First-principles data

YScN$_{2}$ in #123, 3:3 superlattice; PBEsol; G$_{VRH}$: 139.2 GPa; Hill-averaged Young's modulus: 333.4 GPa; isotropic Poisson ratio (VRH): 0.198; v$_{L}$ (polycrystal): 8.403 km/s; S-wave velocity of the polycrystalline material: 5.158 km/s; Θ$_{D}$ (elastic): 723.7 K
HgAsP in #160; MACE-MPA-0 (machine-learned potential); G$_{VRH}$: 10.12 GPa; Hill-averaged Young's modulus: 26.21 GPa; second-order elastic constant C$_{11}$: 77.69 GPa; second-order elastic constant C$_{12}$: 30.86 GPa; second-order elastic constant C$_{13}$: 10.40 GPa; second-order elastic constant C$_{33}$: 12.58 GPa
Cd3Zn3SeSTe4 in Pm, 1 + 1 superlattice; Stillinger-Weber (force field); G$_{VRH}$: 25.23 GPa; Hill-averaged Young's modulus: 65.95 GPa; largest normal-mode wavenumber at the simulation cell's Brillouin-zone center: 386.0 cm^-1; isotropic Poisson ratio (VRH): 0.307; v$_{L}$ (polycrystal): 4.013 km/s; S-wave velocity of the polycrystalline material: 2.118 km/s
HgBiAs in #160; PET-OMAD-S (machine-learned potential); G$_{VRH}$: 9.75 GPa; Hill-averaged Young's modulus: 25.86 GPa; second-order elastic constant C$_{11}$: 41.77 GPa; second-order elastic constant C$_{12}$: 23.78 GPa; second-order elastic constant C$_{13}$: 16.50 GPa; second-order elastic constant C$_{33}$: 31.31 GPa
ordered EuZnSi$_{0.5}$Ge$_{0.5}$ in #187, 1:1 superlattice; MACE-MPA-0 (machine-learned potential); G$_{VRH}$: 33.71 GPa; Hill-averaged Young's modulus: 82.48 GPa; largest normal-mode wavenumber at the simulation cell's Brillouin-zone center: 253.7 cm^-1; isotropic Poisson ratio (VRH): 0.223; v$_{L}$ (polycrystal): 3.798 km/s; S-wave velocity of the polycrystalline material: 2.266 km/s
GeSe$_{2}$ in #122; PBEsol; G$_{VRH}$: 11.31 GPa; Hill-averaged Young's modulus: 28.20 GPa; second-order elastic constant C$_{11}$: 35.42 GPa; second-order elastic constant C$_{12}$: -0.54 GPa; second-order elastic constant C$_{13}$: 21.77 GPa; second-order elastic constant C$_{33}$: 36.70 GPa [expt.: GeSe2 (amorphous): shear modulus = 11 GPa, Young's modulus = 27.5 GPa]
FeCoZnSi in P4/mmm, 1 + 1 superlattice; PET-OMat-S (machine-learned potential); G$_{VRH}$: 92.30 GPa; Hill-averaged Young's modulus: 235.1 GPa; second-order elastic constant C$_{11}$: 306.1 GPa; second-order elastic constant C$_{12}$: 93.56 GPa; second-order elastic constant C$_{13}$: 135.9 GPa; second-order elastic constant C$_{33}$: 220.8 GPa
Co4Al4GaGe in P-3m1, 1 + 1 superlattice; SevenNet-l3i5 (machine-learned potential); G$_{VRH}$: 67.83 GPa; Hill-averaged Young's modulus: 177.6 GPa; second-order elastic constant C$_{11}$: 237.5 GPa; second-order elastic constant C$_{12}$: 117.7 GPa; second-order elastic constant C$_{13}$: 101.1 GPa; second-order elastic constant C$_{33}$: 279.9 GPa
Ni6SnSb in R-3m, 2 + 2 superlattice; PET-OMat-S (machine-learned potential); G$_{VRH}$: 72.07 GPa; Hill-averaged Young's modulus: 189.0 GPa; isotropic Poisson ratio (VRH): 0.311; v$_{L}$ (polycrystal): 5.248 km/s; S-wave velocity of the polycrystalline material: 2.747 km/s; Θ$_{D}$ (elastic): 390.3 K
MnFeCo$_{2}$Si$_{2}$ in #14, 2:2 superlattice; PET-OMat-S (machine-learned potential); G$_{VRH}$: 85.25 GPa; Hill-averaged Young's modulus: 219.1 GPa; isotropic Poisson ratio (VRH): 0.285; v$_{L}$ (polycrystal): 6.451 km/s; S-wave velocity of the polycrystalline material: 3.539 km/s; Θ$_{D}$ (elastic): 519.2 K
NiAu2Zn in P4/mmm; PET-OMat-S (machine-learned potential); G$_{VRH}$: 39.99 GPa; Hill-averaged Young's modulus: 109.6 GPa; second-order elastic constant C$_{11}$: 190.9 GPa; second-order elastic constant C$_{12}$: 107.6 GPa; second-order elastic constant C$_{13}$: 127.6 GPa; second-order elastic constant C$_{33}$: 161.4 GPa
InGaP2 in P3m1, 3 + 3 superlattice; r2SCAN; G$_{VRH}$: 41.95 GPa; Hill-averaged Young's modulus: 106.2 GPa; isotropic Poisson ratio (VRH): 0.265; H$_{V}$ (empirical estimate): 6.335 GPa; v$_{L}$ (polycrystal): 5.425 km/s; S-wave velocity of the polycrystalline material: 3.067 km/s